Computed values

## Sc<sub>6</sub>CN<sub>2</sub>, thin film exposing the (100) face, thickness: approx. 14 Å, indexing: ordered cell, substitution: Al for outermost Sc
DFT-LDA results
DOS within ~0.2 eV of E<sub>F</sub>: 0.524 states/eV per atom

## Pd<sub>3</sub>In (space group Pm-3m), Sb<sub>In</sub>, 1 out of 8
optPBE-vdW results
substitution energy: -0.03 eV

## Ba<sub>2</sub>In<sub>3</sub>Bi<sub>2</sub> (space group C2/m)
DFT (PBEsol) results
ΔH<sub>f</sub>: -0.53 eV atom⁻¹

## NbRuPt2 (space group P4/mmm)
DFT (PBEsol) results
ΔH<sub>f</sub>: -0.56 eV atom⁻¹

## NaAcPo<sub>2</sub> (10-10) (space group R-3m), 8.3 Å slab
optPBE-vdW results
CBM depth below vacuum: 3.43 eV

## Ta12SnAu3 (space group Fm-3)
DFT (PBEsol) results
bulk modulus K: 208 GPa

## β-ZrSi (space group Cmcm)
r2SCAN+D3(BJ)-ATM results
ΔH<sub>f</sub>: -1.02 eV atom⁻¹
observed: ZrSi (FeB type, Pnma): formation enthalpy = -37 kcal/mol (298 K)

## BaSI (space group C2/m)
hybrid DFT (HSE06) results
cell volume per atom: 37.5 Å³ per atom

## Sc<sub>2</sub>Zr<sub>2</sub>N<sub>3</sub> (0 0 1) (space group C2/m), 16.3 Å slab
DFT (PBEsol) results
electron work function: 3.47 eV

## Hf<sub>4</sub>TiC<sub>5</sub> (1 0 0) (space group I4/m), 7.2 Å slab
DFT (r2SCAN) results
surface energy σ: 2.54 J/m2

## Y<sub>3</sub>AgZn<sub>2</sub> (space group P4/mmm)
DFT (r2SCAN) results
cell length a: 3.584 angstrom
unit-cell parameter c: 10.74 angstrom
ρ<sub>calc</sub>: 6.082 g/cc
mean nearest-neighbour (NN) spacing: 3.093 angstrom
mean interatomic distance between silver and its 8 nearest neighbouring atoms: 3.134 angstrom

## Cu2P, (111) film, about 12 Å thick
DFT (PBEsol) results
cell length a: 3.842 angstrom
mean nearest-neighbour (NN) spacing: 2.308 angstrom
out-of-plane distance between the outermost atoms: 10.11 angstrom

## ZrIrAs (space group P-6m2)
PET-MAD-S 1.6 (machine-learned potential) results
bulk modulus K: 186 GPa

## TlZnCl<sub>3</sub> (0 0 1) (space group C2/m), 19.4 Å slab
hybrid DFT (HSE06) results
remark: doubtful: the cell may not be fully relaxed
computed electronic band gap: 5.22 eV

## Pt<sub>5</sub>Zn<sub>2</sub>Al (space group Pbam), Ag<sub>Pt</sub> (next to 1 Al, 7 Pt and 4 Zn), 1 out of 20
DFT (r2SCAN) results
DOS within ~0.4 eV of E<sub>F</sub>: 0.307 states/eV per atom

## Co<sub>3</sub>Si (space group Fm-3m), Al<sub>Si</sub>, 1 out of 8
DFT (PBEsol) results
cell length a: 5.518 angstrom
mean dopant–neighbour distance over the 8 closest atoms: 2.458 angstrom
per-atom volume change ΔV/V<sub>0</sub>: 0.589 %

## TaWN<sub>2</sub> (space group P3m1)
DFT (PBEsol) results
cell volume per atom: 12.2 Å³ per atom

## Ti<sub>2</sub>Mo<sub>8</sub>Ge<sub>3</sub>Si<sub>3</sub> (space group P1), neutral Vac<sub>Ti</sub>, 32-site supercell
DFT (r2SCAN) results
average outward breathing displacement of the defect's nearest neighbours: -0.056 angstrom
largest atomic shift in the host crystal: 0.222 angstrom

## Hf2Ge (space group I4/mcm), (100) surface, 13.1 Å film
hybrid DFT (HSE06) results
remark: doubtful: it includes the strain energy of another functional's geometry
surface energy σ: 2.61 J/m2

## TaMn<sub>2</sub>B<sub>4</sub> (space group Immm)
DFT (PBEsol) results
remark: doubtful: the average over energy may be far from the value at the Fermi level itself, and can even change the other way
DOS spin polarization near E<sub>F</sub>: -5.75 %

## La<sub>2</sub>Rh<sub>3</sub>CuGa<sub>4</sub> (space group P-4m2)
DFT (r2SCAN) results
DOS within ~0.4 eV of E<sub>F</sub>: 0.661 states/eV per atom

## BaYAgSSe<sub>2</sub> (space group Cmcm)
DFT (r2SCAN) results
ΔH<sub>f</sub>: -1.87 eV atom⁻¹

## Sr2IrNiO6 (space group I4/m), K substituting for Sr, 1 in 8
DFT (r2SCAN) results
remark: doubtful
total magnetic moment per cell: 19 μB

## Ag<sub>2</sub>InGaTe<sub>4</sub> (1 0 0) (space group I-42m), 9.4 Å slab
WC results
remark: doubtful: it includes the strain energy of another functional's geometry
surface energy σ: 0.52 J/m2

## LaSc<sub>2</sub>Rh<sub>9</sub> (1 0 0) (space group C2/m), 12.6 Å slab
rVV10 results
DOS within ~0.2 eV of E<sub>F</sub>: 1.024 states/eV per atom

## MgO<sub>2</sub> (space group Pa-3), Ba<sub>Mg</sub>, 1 out of 16
hybrid DFT (HSE06) results
cell length a: 4.913 angstrom
mean dopant–neighbour distance over the 6 closest atoms: 2.530 angstrom
per-atom volume change ΔV/V<sub>0</sub>: 5.022 %

## LiSrP (space group P63/mmc), (11-20) surface, 10.9 Å film
DFT (r2SCAN) results
surface energy σ: 0.97 J/m2

## Ga<sub>2</sub>GeSe (1 1 0) (space group I-42d), 4.0 Å slab
HISS results
computed direct gap E<sub>g</sub>,dir: 2.228 eV

## Ca<sub>2</sub>GeP<sub>2</sub> (1 0 0) (space group Cmc2<sub>1</sub>), 7.6 Å slab
DFT (r2SCAN) results
surface energy σ: 0.80 J/m2

## Ta<sub>2</sub>WCu, thin film exposing the (110) face, thickness of about 9 Å, with substitution of the outermost Cu by Ag
DFT-LDA results
electron work function: 4.90 eV

## VOF<sub>2</sub> (space group P2<sub>1</sub>/c)
DFT (r2SCAN) results
cell length a: 5.263 angstrom
cell parameter along the b axis: 5.083 angstrom
unit-cell parameter c: 7.378 angstrom

## TiRhAs (space group P31m), neutral Vac<sub>Rh</sub>, 27-atom supercell, elemental reference states
r2SCAN-L results
remark: doubtful: it includes the strain energy of another functional's geometry
energy of formation: 0.82 eV